{"formula": "wurtzite GaN", "case": "nearest-neighbor Cd_Ga–In_Ga pair, charge +1, spin 1, about C1 symmetry, nucleus: Ga with 4 N at 1.93 to 1.95 Å, 5.19 Å from the atom with the most spin", "xc": "DD-PBE0 on HSE06 geometries", "remark": "the isotropic part lacks core polarization", "gallium-69 contact hyperfine constant [MHz]": -39.7, "Ga-69 dipolar hyperfine constant A_dip (A∥ = A_iso + 2A_dip) [MHz]": 0.94}
{"formula": "monoclinic Ga2O3", "case": "point defect Ir_Ga, charge +2, spin 1, on the Ga site with 6 O at a mean 2.00 Å, about Cs symmetry, nucleus: Ga with 6 O at 1.91 to 2.11 Å, 3.13 Å from the atom with the most spin, mean of 2 alike", "xc": "DD-PBE0 on HSE06 geometries", "remark": "the isotropic part lacks core polarization", "gallium-69 contact hyperfine constant [MHz]": -10.7, "Ga-69 dipolar hyperfine constant A_dip (A∥ = A_iso + 2A_dip) [MHz]": 0.34}
{"formula": "zinc-blende GaAs", "case": "nearest-neighbor Si_As–V_As pair, charge -1, spin 1/2, about C1 symmetry, nucleus: Ga with 4 As at 2.45 to 2.46 Å, 4.13 Å from the atom with the most spin", "xc": "r2SCAN on HSE06 geometries", "remark": "this charge is never the stable one; the isotropic part lacks core polarization; in a test radical the isotropic part was over 25% off the all-electron value", "gallium-69 contact hyperfine constant [MHz]": 150, "Ga-69 dipolar hyperfine constant A_dip (A∥ = A_iso + 2A_dip) [MHz]": 6.50}